Computed values

Pd2NiPt2 in Cm
functional: LDA
average volume per atom: 14 Å³/atom

Ni4CoRu3 in P2/m
functional: PBEsol
a-axis length: 4.428 Å
lattice parameter b: 2.526 Å
c-axis lattice parameter: 8.415 Å

ordered Zr0.25Ti0.75O2 in C2/m
functional: PBE
average distance from Ti to its 6 nearest neighbors: 1.986 Å

MgCaO4 in P21/c
functional: r²SCAN
remark: doubtful
average electron effective mass: 1.73 m_0

Al2NiRu in P4/mmm
functional: r²SCAN
remark: doubtful: it includes the strain energy of another functional's geometry
heat of formation: -0.7 eV atom⁻¹

zirconium diselenide, Sc at the Zr position (ScZr) in a sheet, 1/12 substitution
functional: PBEsol
vacuum work function: 6.3 eV

FeCo2Pt in C2/m, (010) surface, 7.7 Å film
functional: r²SCAN
remark: doubtful: it includes the strain energy of another functional's geometry
surface energy per unit area: 2.2 J/m2

CdZn5O6 in P3m1, P substituting for O (site 4 of 6), 16.7% P
functional: LDA
remark: doubtful
total spin magnetic moment of the cell: 0.133 μB
maximum site-projected spin moment: 0.046 μB